Simulation summary

formula, symmetry, system, theory, remark, result
"Mo–In pair (neutral atoms, isolated)", -, lowest electronic state found, scalar-relativistic r2SCAN, -, energy of the next electron configuration found above the lowest (0.35 Å apart) 0.19 eV; energy of the next electron configuration found above the lowest (0.4 Å apart) 0.83 eV; energy of the next electron configuration found above the lowest (0.45 Å apart) 0.86 eV; energy of the next electron configuration found above the lowest (0.5 Å apart) 0.64 eV; energy of the next electron configuration found above the lowest (0.6 Å apart) 0.94 eV; energy of the next electron configuration found above the lowest (0.7 Å apart) 0.61 eV
gas-phase dissociative ionization e⁻ + InMe(NMe2)2 → InMe(NMe2) + NMe2⁺ + 2 e⁻, -, -, B2GP-PLYP-D3(BJ)//ωB97X-D3(BJ), "not checked against measurements; a ground state's spin is unsure; the ion is taken intact, though it has a lower isomer", thermochemical threshold energy at 0 K 11.30 eV
"Be–Se pair (neutral atoms, isolated)", -, "lowest electronic state found, spin-unrestricted", scalar-relativistic r2SCAN, "spin-contaminated, so the true ground state's may differ", net number of unpaired spins (0.125 Å apart) 0.00
amorphous-phase SiO₂, -, "reaction Si-O + HF → Si-F + H-O of one molecule with one Si-O bond, at one 1.63 Å bond picked for a low transition state, with the attacked Si bonded to 4 O, and the leaving O to 2 Si at an angle of 125° to the bond", transition-state theory on r2SCAN+rVV10, not checked against measurements; a learned potential made the glass; no tunnelling or back reaction, "log10 of the prefactor in s⁻¹ (including the zero-point term, 25 °C) 13.3; log10 of the rate constant in s⁻¹ (once the molecule is beside the bond, 400 °C) 5.7; log10 of the rate per bond in s⁻¹ (in equilibrium with the gas at 1 bar, 400 °C) 2.3; log10 of the prefactor in s⁻¹ (including the zero-point term, 400 °C) 12.5; log10 of the rate constant in s⁻¹ (once the molecule is beside the bond, 900 °C) 8.3; log10 of the rate per bond in s⁻¹ (in equilibrium with the gas at 1 bar, 900 °C) 3.7"
gas-phase dissociative ionization e⁻ + Sn(OMe)4 → Sn(OMe)3⁺ + OCH3 + 2 e⁻, -, -, PBE0-D3(BJ)//ωB97X-D3(BJ), not checked against measurements, thermochemical threshold energy at 0 K 10.46 eV
the gas-phase dissociative electron attachment e⁻ + AlMe2F → AlMeF + CH3⁻, -, -, ωB97M-V//ωB97X-D3(BJ), not checked against measurements, thermochemical threshold energy at 0 K 3.60 eV
α-AlF₃(01-12) plus one AlF₃ unit, -, "ligand transfer F* + SiCl3(CH3) → Cl* + SiFCl2(CH3), which hands Cl to the added Al atom (originally bonded to 5 F), 1.92 nm² cell", r2SCAN+rVV10, this method missed its lab check on barriers; a lower path may exist; the barrier may be largely the molecule's release from another site, "activation barrier (from the adsorbed state) 1.59 eV; transition-state energy (relative to the separated reactants) 0.77 eV; reverse barrier (from the adsorbed products) 2.12 eV; overall barrier (largest rise from any state to a later one, desorption included) 1.59 eV"
orthorhombic K, "Cmcm, #63", axes a < b < c, RPBE + Boltzmann transport with electron-phonon scattering, in the main functional it relaxed into a higher symmetry, "phonon-limited resistivity at 295 K (along a) 6.78 μΩ cm; phonon-limited resistivity at 295 K (along b) 6.78 μΩ cm; phonon-limited resistivity at 295 K (along c) 6.82 μΩ cm; phonon-limited resistivity at 295 K (from the conductivity's mean over directions) 6.80 μΩ cm; electron mean free path at 295 K, as ρλ over the phonon-limited resistivity 34.9 nm"
2H-MoSe2 (P63/mmc) with As on 6.25% of the Se sites (2.0×10²¹ cm⁻³), -, "bulk layered crystal, periodic array of neutral dopants, at the undoped r2SCAN+rVV10 lattice, no spin-orbit coupling", LAK on r2SCAN+rVV10 geometries, the same calculation in HSE06 missed its lab check; the sampled k-points may miss some valleys, optical effective mass (undoped host with as many holes in jellium) 1.07 m_e; unscreened plasma energy (undoped host with as many holes in jellium) 1.61 eV
isolated Co adatom on one Ag layer pseudomorphic with Mo(110), -, -, RPBE, not checked against measurements; the clean slab's structure differs between functionals; the added element's arrangement is assumed, hopping diffusion barrier in the easiest direction 0.235 eV; barrier for exchange with a surface atom 0.485 eV
hexagonal Ti₂AlN, "P6₃/mmc, #194", "neutral missing Ti atom, removed Ti referred to the pure element", PBEsol on rescaled r2SCAN geometries, not checked against measurements, formation energy 3.81 eV
gas-phase reaction InHEt2 → InEt2 + H, -, -, a collision-limit estimate on ωB97M(2)//PBE0-D3(BJ), not checked against measurements, log10 of an upper bound on the high-pressure rate constant in s⁻¹ (200 °C) -16.0; log10 of an upper bound on the high-pressure rate constant in s⁻¹ (300 °C) -10.3; log10 of an upper bound on the high-pressure rate constant in s⁻¹ (400 °C) -6.3
monoclinic HfO₂, -, "Si-for-Hf substitution, net spin 1 μB at charge -1 and 0 μB at charge -2", HISS, such values missed their lab check, "relaxation energy (charge -1, from the geometry of charge -2) 1.37 eV; Huang Rhys factor (charge -1, from the geometry of charge -2) 25; effective phonon energy (charge -1, along the -1/-2 configuration coordinate) 49 meV; relaxation energy (charge -2, from the geometry of charge -1) 1.19 eV; Huang Rhys factor (charge -2, from the geometry of charge -1) 24; effective phonon energy (charge -2, along the -1/-2 configuration coordinate) 45 meV"
near-interface oxygen vacancy in a-Al₂O₃/a-InGaZnO₄, -, "5.1 Å into the amorphous InGaZnO4 from interface 1, at a site bonded to 2 Ga + 2 Zn", DFT-HSE06, one site in one model; one charge is only metastable; the glass itself may hold the carrier; includes a wider rearrangement of the stack; not converged with the cell's size; a lower structure may be missing; this method missed its lab check; includes rebonding, mass-weighted displacement ΔQ between the charge states (+2/0) 31.8 amu^½ Å
Cl⁻ production by DEA to gas-phase OsO₂Cl₂ with OsO₂Cl as the neutral fragment, -, -, B2GP-PLYP-D3(BJ)//ωB97X-D3(BJ), not checked against measurements, thermochemical threshold energy at 0 K -0.94 eV
bixbyite In₂O₃, "Ia-3, #206", "pair made of H at an interstitial site and a N-for-O substitution, charge 0, C1 symmetry, local vibrational mode: the 2nd highest of 4, a bend or wag of H across its bond to N", RPBE at r2SCAN's lattice, -, harmonic wavenumber 995 cm-1